Simulation summary

According to r2SCAN+rVV10, O1 Sb2 Y2 (space group C2/m) has a shear modulus of 33.8 GPa, a Young's modulus of 85.9 GPa, a Poisson ratio of 0.27, a density of 5.93 g/cm³, a hydrostatic bulk modulus of 58.6 GPa and a universal anisotropy index of 1.0. According to r2SCAN meta-GGA, Ag1 O1 Y1 (space group P4/nmm) has a mean Bader charge (Ag) of -0.63 e, a mean Bader charge (Y) of 2.07 e and a mean Bader charge (O) of -1.44 e.